Calculated properties

| crystal | space group | functional | average volume per atom [A^3/atom] |
|---|---|---|---|
| WVCrO₆ | No. 163 | GGA-PBE | 10 |
| Ru₈B₇P | No. 187 | r²SCAN | 11 |
| InAcNa₂ | No. 225 | r²SCAN | 30 |
| VMnLa₂O₆ | No. 14 | r²SCAN | 12 |
| AgTe₂I | No. 14 | r²SCAN+D3 | 34 |
| Bi₂ZnMgBa | No. 62 | r²SCAN+D3 | 31 |
| RhFeSi | No. 62 | r²SCAN | 13 |
| tetragonal CuMnAs | - | r²SCAN | 15 |